Simulation summary

Formula	Space group	Functional	Remark	Formation energy per atom [eV atom⁻¹]
K3Ag3P2	R-3m	PBEsol	-	-0.32
K2HgBr2Cl2	C2/m	SOGGA	doubtful: it includes the strain energy of another functional's geometry	-1.32
Ga5PAs2Sb2	#44	PET-OMat-S (machine-learned potential)	-	-0.24
stannite-type Cu2ZnGeTe4	-	PBEsol	-	-0.14
In4AlN5	Imm2	HSE06	doubtful: it includes the strain energy of another functional's geometry	-0.19
WPt	#38	LDA	doubtful: it includes the strain energy of another functional's geometry	-0.21
ordered In0.8Ga0.2Sb	#160	rVV10	doubtful: it includes the strain energy of another functional's geometry	-0.07
InSbS3	#36	rVV10	-	-0.49
NaCu2PSe4	I-42m	HSE06	-	-0.47
Li2TaNbO6	#38	revTPSS	-	-2.38
KRb2Cu3AsP	#160	r²SCAN	-	-0.36
CsO2Cl	#15	LDA	doubtful: it includes the strain energy of another functional's geometry	-0.96
LuScSe2	#123	MS-B86bl	doubtful: the cell isn't fully relaxed	-1.54
V4B2SnGe	P-6m2	SCAN	-	-0.35
AgCdInSe3	#8	LDA	doubtful: it includes the strain energy of another functional's geometry	-0.38
Sr4Zn	#87	PET-OMAD-S (machine-learned potential)	-	-0.03